Computed values

- clean (110) facet of W, reaction Hhfac → hfac* + H* (by O-H scission; Hhfac = hexafluoroacetylacetone (enol)), 1.13 nm² of surface per supercell: r²SCAN+rVV10 (remark: this method missed its lab check on barriers) activation barrier relative to the adsorbed state 0.91 eV, energy of the transition state with respect to the separated reactants -2.85 eV
- non-crystalline Si3N4 with 4.3 surface NH2 and 4.3 surface NH per square nanometer, reaction N-H* + HfCl4 → N-HfCl3* + HCl at a full inhibitor layer of trichloro(propyl)silane (bound by Si(nPr)Cl3 + H* → SiC3H7Cl2* + HCl; 2.6 per nm²), less one molecule per cell,, 1.16 nm² of surface per supercell: r²SCAN+rVV10 (remark: an unconfirmed saddle; one patch of a glass that a learned potential made; the slab has a lower form) transition-state Hf–N distance (reacting atoms) 2.07 Å, d_short(N-H) of the reacting pairs at the TS 2.59 Å, longer reacting N–H bond distance at the saddle point 3.69 Å, transition-state Hf–Cl distance (reacting atoms) 4.17 Å, transition-state H–Cl distance (reacting atoms) 1.29 Å
- baddeleyite-type HfO2, silicon at the hafnium position neighboring a native oxygen interstitial, most stable geometry for each charge state: r2SCAN (remark: the supercell may bias an open shell's anisotropy; not checked against measurements) lowest of the three principal elastic dipole components, charge +1, Fermi level pinned to the VBM (positive = lattice dilation) -8.6 eV, middle eigenvalue of the elastic dipole tensor, charge state +1, EF at the valence band maximum (positive for lattice expansion) -3.3 eV, elastic dipole tensor, max. principal value (q = +1, EF at VBM, > 0 for expansion) 11.0 eV
- one F atom replacing one O atom in a-InGaZnO4 at a reduced density of 4.75 g/cm³, oxygen position formerly bound to gallium (1.83 Å), zinc (2.00 Å) and indium (2.06 Å): HSE06 (remark: a learned potential made the glass; not checked against measurements; one site in one model; includes a lasting rearrangement of the glass) E_CBM - E(1−/1+) -0.06 eV
- the reaction CFCOH* → CFCO* + H* on Ru(0001): optB88-vdW//rev-vdW-DF2 (remark: not checked against measurements) energy of reaction with all species adsorbed separately -0.16 eV
- Si–O bond scission in aqueous Si(OSiH3)2(OCH3)-OSiH3, a molecular model of SiO2, by H2O with the aid of H3PO4, extra explicit waters: 3, etchant: 1 M, mechanism: associative: LC-ωPBE-D3(BJ)/SMD//B3LYP-D4 (remark: this method missed its lab check) Gibbs free energy change for forming the third intermediate (adduct) from the isolated reactants at 25 °C 62.3 kJ/mol, Gibbs energy of the fourth transition state relative to the separated reactants (Si-O breaks and 3 H transfers, 25 °C) 99.0 kJ/mol, free energy of the product complex with respect to the isolated reactants at 25 °C 38.2 kJ/mol
- ZrCuSi (space group Pnma), relaxed using the r2SCAN functional, b the shortest axis and c the longest: r2SCAN G/A (ballistic) across (111) 0.368 ×10¹⁵ S/m²
- amorphous WO3 with 4.1 × 10¹⁴ OH/cm² (model of W native oxide), butylphosphonic acid adsorbed, 1.46 nm² supercell, gas pressure 10 Pa: transition-state theory on rev-vdW-DF2//r²SCAN+rVV10 (remark: not checked against measurements; one patch of a glass that a learned potential made) log10 of the equilibrium fractional coverage by the intact molecule at 250 °C, ignoring reactions -0.6
- Mn at the coincidence interface of Ru(0001) with N-terminated TiN(111), one solute atom per 1.01 nm², matched at 16:13 surface cells, rotated by 13.9°, TiN strained by 0.3% and 0.3%: r2SCAN (remark: this method missed its lab check; an idealized interface, with no sites tried inside the TiN) solute-induced change in the work of separation per solute atom in the Rice-Wang model, solute on the Ru side after fracture (negative = embrittling) 0.40 eV, areal change in interface separation energy caused by the solute, solute left on the Ru surface 0.06 J/m2
- gaseous SbCl2(NHMe), name: dichloro(methylamido)antimony: ωB97X-D3(BJ) shortest centre–ligand Sb–Cl bond distance 2.331 Å, longest Sb–Cl distance from the central atom to a ligand 2.351 Å, Sb–N distance 1.978 Å, angle Cl-Sb-Cl 95 degrees, Cl-Sb-N bond angle (min.) 95 degrees, largest Cl–Sb–N bond angle 99 degrees
- Ti(OiPr)4 adsorbed on hydroxylated α-Al2O3(0001), with 15.3 bridging OH per nm², molecular adsorption, coverage 0.73 nm⁻²: ωB97M-V//r²SCAN+rVV10 (remark: not checked against measurements) ΔE_ads (negative means binding) -1.74 eV
- CH3CH(CH3)CH3 adsorbed on Al/Ni-terminated NiAl(110): optB88-vdW//rev-vdW-DF2 (remark: the same calculation in rev-vdW-DF2 missed its lab check on binding energies) harmonic Gibbs free energy of adsorption at 10 Pa and 200 °C 0.64 eV, harmonic Gibbs free energy of adsorption at 10 Pa and 300 °C 0.86 eV, harmonic Gibbs free energy of adsorption at 10 Pa and 400 °C 1.07 eV
- the gas-phase dissociative ionization e⁻ + Ir(PF3)3 → Ir(PF3)2⁺ + PF3 + 2 e⁻: r²SCAN-D4//ωB97X-D3(BJ) (remark: not checked against measurements) thermochemical reaction threshold ΔE(0 K) 9.62 eV
- GaAs (space group F-43m), interstitial hydrogen at the 90° Shockley partial with an gallium core, Burgers vector 1/6⟨112⟩, line along ⟨110⟩, glide plane (111), core structure: glide set, with the double-period reconstruction, one defect per 16.0 Å of line: HSE06 on r²SCAN geometries (remark: the same calculation in r2SCAN missed its lab check in Si; includes the potential of a charged line, which depends on the cell) defect–dislocation interaction energy, attraction counted as positive, Fermi energy 0.45 eV above the valence band edge 1.56 eV, defect–dislocation interaction energy, attraction counted as positive, Fermi energy 1.19 eV above the valence band edge 1.01 eV
- the reaction CH2CCCHCHC* → CHCCCHCHC* + H* on Ir(211): rev-vdW-DF2 (remark: this method missed its lab check) transition-state energy relative to the adsorbed reactant 0.73 eV
- 4H-SiC, antisite carbon on the silicon sublattice neighboring antisite carbon on the silicon sublattice, 4H polytype, charge +2, C1 symmetry, atom: the defect's C with the longer distance to its nearest C, with 3 C as neighbours: r2SCAN (remark: the structure may be metastable in r2SCAN; the structure changed as it relaxed; further local modes may be missing) ωE (stiffest axis, all other atoms clamped) 833 cm⁻¹, second-highest vibrational wavenumber from the single-atom partial Hessian (all other atoms frozen) 826 cm⁻¹, lowest vibrational wavenumber from the single-atom partial Hessian (all other atoms frozen) 658 cm⁻¹
- CsCl-type MgRh, r²SCAN geometry: r²SCAN + Boltzmann transport with a constant mean free path (remark: not checked against measurements) orbital MR (B ⊥ I, Bλ = 100 T nm, three-axis average) 0.35 %, orbital MR (B ⊥ I, Bλ = 1000 T nm, three-axis average) 17 %, three-axis-averaged longitudinal orbital magnetoresistance at Bλ = 100 T·nm 0.060 %, three-axis-averaged longitudinal orbital magnetoresistance at Bλ = 1000 T·nm 2.0 %
- cyclo[CH2CH2CH2CH2CH2]_ads → cyclo[CH2CH2CH2CH2CH]_ads + H_ads at the rhodium (111) surface: rev-vdW-DF2 (remark: this method missed its lab check) transition-state energy relative to the adsorbed reactant 0.60 eV, energy of the activated complex relative to the reactant in the gas phase -0.04 eV
- clean (110) facet of Mo, inhibitor layer of thiophene (bound by thiophene → C4H4S*), 1.54 nm² of surface per supercell: r²SCAN+rVV10 (remark: this method missed its lab check on layers' densities and losses; a denser layer of further products may form) incremental reaction energy per molecule from 2 to 2.6 molecules per nm² -4.16 eV
- the reaction Al(CH3)* → Al* + CH3* on Al-terminated RuAl(100): RPBE//rev-vdW-DF2 transition-state energy relative to the adsorbed reactant 0.21 eV
- Ca and Sn co-doped wurtzite AlN (4.17% and 4.17% of cation sites, respectively), zero pressure, one Al44Ca2Sn2N48 SQS: HSE06 ε⊥^S (static, E ⊥ c) 8.05, static dielectric constant along c at fixed strain 9.66
- Si vacancy near the interface of SiO2 on 4H-SiC(11-20), on the 4H-SiC side, 2.2 Å from interface 2, site with 4 C nearest neighbors: TASK (remark: one site in one model; a metastable level in HSE06; the defect moves or rebonds away from this site; includes a wider rearrangement of the stack; the same calculation in HSE06 missed its lab check) Et − Ev (+1/0), 4H-SiC 2.20 eV, Et − Ev (0/-1), 4H-SiC 2.11 eV
- gas-phase silylation Ru(Me-amd)2(CO)2 + Si2H6 → Ru(Me-amd)(SiH3)(CO)2 + SiH3N(C(CH3)(NCH3))(CH3), Me-amd: N,N'-dimethylacetamidinate: PW6B95-D3(BJ)//ωB97X-D3(BJ) (ωB97X-V for some structures) (remark: not checked against measurements) enthalpy of reaction at 298 K -45.4 kJ/mol
- non-crystalline SiO2 with 4.1 surface OH groups per square nanometer, MoCl5 adsorbed on a full inhibitor layer of 1,3-dimethylimidazol-2-ylidene (bound by IMe + H* → C5H9N2*; 0.7 per nm²), 1.45 nm² of surface per supercell: HSE06-D3(BJ)//r²SCAN+rVV10 (remark: not checked against measurements; includes a rearrangement of the surface; one patch of a glass that a learned potential made; the slab has a lower form) ΔE_ads for the molecularly adsorbed state (negative = stable) -2.28 eV
- Si(100) 2×1 with both atoms of every dimer bearing one H, etch step (*Si)2(*SiH)SnF + HF(g) + H2O(g) → (*Si)(*SiH)SnF2 + *SiH + H2O(g) (HF breaking the Sn-Si back bond, with H2O as the proton's relay; Sn in place of the reacting Si atom), periodic surface cell, 1.18 nm² in area: r²SCAN+rVV10 Sn-F separation at the saddle point (bond formed in the reaction) 2.01 Å, O-H separation at the saddle point (bond formed in the reaction) 1.01 Å, Si-H separation at the saddle point (bond formed in the reaction) 1.77 Å, r(F-H) at the TS, bond broken 1.49 Å, r(O-H) at the TS, bond broken 1.30 Å, r(Sn-Si) at the TS, bond broken 3.03 Å
- gas-phase dissociative ionization e⁻ + Zn(allyl)Cl → Zn(allyl) + Cl⁺ + 2 e⁻: ωB97M-V//ωB97X-D3(BJ) (remark: not checked against measurements) thermochemical reaction threshold ΔE(0 K) 17.56 eV
- water attack on cluster-modeled SiGe (SiH(GeH3)(SiH3)-GeH3) with Si-Ge bond rupture in aqueous solution, pure water, 3 explicit water molecules added, via the associative pathway: r²SCAN-D4/SMD//B3LYP-D4 (remark: this method missed its lab check; the change with temperature is unreliable; rough, as its top isn't a saddle; ωB97M-V's barriers for Ge and SiGe are far above those from measured etch rates) log₁₀(k_TST/s⁻¹) per bond (pure H₂O, 80 °C) -5.9, log₁₀(k_TST/s⁻¹) per bond (pure H₂O, 160 °C) -3.8
- β-Ga2O3, nickel at the gallium position, charge -1, spin 1, on the Ga site with 6 O at a mean 2.00 Å, about Cs symmetry, nucleus: Ga with 6 O at 1.95 to 2.09 Å, 3.06 Å from the atom with the most spin, mean of 2 alike: r²SCAN on HSE06 geometries ⁶⁹Ga quadrupole coupling constant 12.0 MHz, Voronoi spin population of the atom -0.001 electrons
- HfN (space group Fm-3m), dissolved Mo, rich limits set by the pure elements or spontaneous vacancies, ignoring other compounds: PBEsol on r²SCAN geometries (remark: the same calculation in r2SCAN missed its lab check) equilibrium Ea for Hf-vacancy-assisted diffusion from the ground-state site, Hf-rich 6.30 eV, equilibrium activation energy Q for diffusion via Hf vacancies in the N-rich limit, measured from its lowest-energy site 4.40 eV
- bare MgO(100) surface: r²SCAN on r²SCAN+rVV10 geometries out-of-plane electronic dielectric constant at the center of a thin slab 3.2
- the aqueous cleavage of the B-O bond of B(OH)2-OSi(OH)3 (a cluster model of borosilicate glass) by OH⁻ with N(CH3)4⁺, 3 further explicit waters, etchant at 1 mol/L, its parts already together, associative path: PBE0-D3(BJ)/SMD//B3LYP-D4 (remark: this method missed its lab check) Gibbs energy of activation at 25 °C taken as the largest increase from the reactants or any preceding minimum 40.3 kJ/mol, log10 of the per-bond transition state theory rate in s⁻¹ at 25 °C with 1 M preformed etchant complex 5.7
- SiIOH adsorbed on Si-terminated tetragonal MoSi2(112): rev-vdW-DF2 (remark: this method missed its lab check) E_f (vs. H2O(g), SiH4(g), HI(g), H2(g)) -2.31 eV